crystal  symmetry  system  functional  remark  formation energy with the Fermi level at midgap [eV]
CsTmS₂  R-3m  V_S defect, in the growth limit that most favours this defect  r²SCAN+rVV10 with HSE06 band edges  further charges may be stable  -0.44
ordered In₁.₅Ga₀.₅O₃  R-3  Mg_Ga defect, 3a site (0, 0, 0), most favorable growth conditions for the defect  r²SCAN with HSE06 band edges  -  1.58
CsSmSiS₄  P2₁2₁2₁  P_Si defect, in the growth limit that most favours this defect  r²SCAN+rVV10 with HSE06 band edges  -  0.25
Be2SeS  I-42d  F on Se's site, in the growth that favours it most  r²SCAN with HSE06 band edges  -  1.74
Sn2O(CN2)  Pccn  O vacancy, in equilibrium with the phases into which the crystal would decompose  r²SCAN with HSE06 band edges  further charges may be stable  1.45
Sr5Ga6O14  P21/c  Li on Sr's site, site 4e at 0.16 0.09 0.47, in the growth that favours it most  r²SCAN with HSE06 band edges  further charges may be stable  0.03
ordered Sc₀.₂₅Al₀.₇₅N  Cm  Hᵢ defect, in the growth limit that most favours this defect  r²SCAN with HSE06 band edges  -  1.44
chalcopyrite InGaP2  I-42d  Sn on In's site, in the growth that favours it most  r²SCAN with HSE06 band edges  further charges may be stable  0.20